(110) surface of tungsten carrying 3.5 F per nm² on the terrace, etch step *WO2 + *F → WO2F(g) (the W is an adatom, and takes F from the terrace), 1.13 nm² cell
functional: r2SCAN+rVV10
r(W-F) at the TS, bond formed: 2.93 Å
interatomic W-F distance in the activated complex (bond cleaved by the reaction): 2.90 Å
ν_imag of the transition state (lower bound): 149 cm-1